First-principles data

## Mg$_{2}$Ni$_{3}$In (space group P6$_{3}$/mmc)
r2SCAN+rVV10 results
remark: doubtful: it includes the strain energy of another functional's geometry
formation enthalpy: -0.14 eV/atom

## Cu2Ti3CrS8 (space group R-3m)
DFT (LDA) results
remark: not the ground state
electronic DOS in a window of about ±0.4 eV centered on the Fermi energy: 0.443 states/eV per atom
maximum atom-resolved spin moment: 2.783 μB

## Sc$_{4}$PtAu$_{2}$Zn (space group R$\bar{3}$m)
DFT-r2SCAN results
lattice constant a: 4.728 angstrom
c lattice constant: 23.28 angstrom
D$_{calc}$: 9.221 g/cm³
mean NN distance: 2.833 angstrom
minimum interatomic distance: 2.795 angstrom

## BaB2GeO6 (space group R-3), Al substituting for B, 12.5% Al
DFT-HSE06 results
lattice constant a: 4.843 angstrom
c lattice constant: 17.67 angstrom
mean dopant–neighbour distance over the 3 closest atoms: 1.754 angstrom
per-atom volume change ΔV/V$_{0}$: 2.038 %